DFT results

| Formula | Space group | Case | Method | Remark | Result |
|---|---|---|---|---|---|
| cubic RhMnTiGe | F-43m, cubic | under biaxial strain of -0.8% in the (001) plane | HSE06 | without LO-TO splitting | highest optical phonon frequency at Γ 292 1/cm |
| rhombohedral ZrCu2Cl6 | R3, rhombohedral | - | rVV10 | doubtful | conduction-band effective mass 2.87 m₀ |
| ZrV4Mo | F-43m | - | GGA-PBEsol | without LO-TO splitting | highest optical phonon frequency at Γ 348 1/cm |
| tetragonal Cu4Si | I4/m, tetragonal | +1.5% uniaxial strain parallel to [001] | OFR2 | - | volume 12 Å³/atom |
| monoclinic IrCdRbBr4Cl2 | C2, monoclinic | +3.6% equibiaxial strain in (100), other strain components zero | optB88-vdW | - | elastic strain energy 10.01 meV per atom; half-trace of the in-plane stress tensor (compression negative) 1.236 GPa |
| rhombohedral MoTaC2 | R3m, rhombohedral | - | GGA-PBEsol | - | elastic tensor component C13 238.2 GPa; elastic tensor component C33 674.3 GPa; elastic tensor component C44 200.5 GPa; directionally averaged bare plasma frequency 5.023 eV; ω_p (basal plane) 4.523 eV; free-carrier plasma energy in the c direction 5.898 eV |
| alpha-yttrium dicarbide | - | under biaxial strain of -2% in the (001) plane | PET-OMat-S (machine-learned potential) | - | minimum optical phonon frequency ω_min at the Γ point (imaginary modes negative) 347.3 1/cm |
| monoclinic Tl2CaCl4 | C2/m, monoclinic | - | GGA-PBEsol | - | volume 29 Å³/atom |
| rhombohedral Hf3S3Se2Te | R3, rhombohedral | - | LDA | - | volume 23 Å³/atom |
| La3ZnIn2 | P4/mmm | +2.25% biaxial strain in the (001) plane | GGA-PBEsol | - | volume 28 Å³/atom |
| tetragonal CdTaHf | P4/nmm, tetragonal | using the HfTaAg cell parameters | HSE06 | - | density of states within about 0.2 eV of the Fermi energy 0.517 states/eV per atom |
| CdHg5S2Se4 | P1 | +0.5% biaxial strain in the (001) plane | CAM-B3LYP | - | calculated min. direct gap 2.460 eV |